Computed values

Task: estimate the HISS result for a 2D form of Cr2Te2BrI (Pmm2) (2 ML).
Answer: magnetic moment 1.01 μB per atom

Task: estimate the HSE06 hybrid DFT result for Va_N^{0} (next to 5 Hf and 1 Zr) in Hf3ZrN2 (C2/m) (36-atom host supercell, chemical potentials taken from the elemental phases) (remark: doubtful: it includes the strain energy of another functional's geometry).
Answer: formation energy 3.83 eV

Q: What does GGA-PBEsol give for Li2MgZrS4 (P2/m)?
A: The mean distance from S to its 6 nearest neighbours is 2.589 Å.

Task: estimate the r2SCAN meta-GGA result for La4Y4Sc (I4/mmm).
Answer: volume 34.1 Å³ per atom

Q: What does HISS give for the (010) surface plane of CsKC2 (Pnma) (5.9-Å-thick slab) (remark: doubtful: it includes the strain energy of another functional's geometry)?
A: The surface energy is 0.22 J/m².

Q: What does r2SCAN meta-GGA give for the (001) surface plane of Tl2TiCl2Br4 (C2/m) (11.7-Å-thick slab)?
A: The ionization energy is 6.94 eV.

Task: estimate the GGA-PBEsol result for a neutral Ga vacancy (site 4 of 6) in InGa6Sb7 (Cm) (42-atom cell) (remark: doubtful: it relaxed to a cell whose proportions differ from the given one's by over 8%).
Answer: net spin moment of the cell 0.540 μB and largest spin moment on one atom 0.059 μB

Task: estimate the DFT-LDA result for the (100) surface of Ag4Zn5 (I4/mmm) (4.1 Å film).
Answer: density of states within about 0.2 eV of the Fermi level 0.413 states/eV per atom

Task: estimate the HSE06 hybrid DFT result for the (100) surface plane of MnAuO3 (P2_1/m) (17.8-Å-thick slab) (remark: not the ground state).
Answer: ionization energy 5.83 eV

Task: estimate the GGA-PBEsol result for Be2HgZnTe4 (Cm).
Answer: electron effective mass 0.11 electron masses

Task: estimate the SevenNet-0 (machine-learned potential) result for Sn substituting for Sb in CdSbP (C2) (1 in 8).
Answer: substitution energy 0.18 eV

Q: What does SevenNet-0 (machine-learned potential) give for the (101) surface plane of AgCu5Zn4 (P4/mmm) (11.4-Å-thick slab)?
A: The surface energy is 1.27 J/m².